{"formula": "triclinic Nb4Pt5Ge5", "sg": "P1, no. 1", "xc": "HSE06", "computed widest gap near the Fermi level [eV]": 1.384, "computed gap between filled and empty levels [eV]": 1.384}
{"formula": "MgRh3In2", "sg": "P4/mmm", "case": "(110) surface, 4.5 Å film", "xc": "TM", "work function [eV]": 4.4}